Computed values

Q: What does r²SCAN+rVV10 give for the (12̄0) surface plane of LiMoOBr₂F₃ (P1̄)?
A: The surface energy is 0.17 J/m^2.